Simulation summary

With r²SCAN+rVV10, we obtain for TbHoO2Br2 (P4mm) a density of states effective mass for electrons of 0.61 mₑ, a conduction band effective density of states N<sub>c</sub> at 300 K of 1.2e+19 cm^-3, an energy separation between the two lowest conduction bands of 0.38 eV, a hole effective mass m<sub>h</sub>* of 1.7 mₑ, a hole density-of-states effective mass of 1.8 mₑ and a 300 K effective density of valence-band states N<sub>V</sub> of 6e+19 cm^-3. With r²SCAN shifted to the HSE06 gap, we obtain for K<sub>2</sub>AmF<sub>7</sub> (C2/c) a static refractive index n(0) of 1.75, an ε<sub>inf</sub> of 3.06, a 589 nm refractive index of 1.91, a long-wavelength birefringence of 0.067, a birefringence at 589 nm of 0.055 and an E<sub>onset</sub> (direct absorption, α = 1/μm) of 2.38 eV.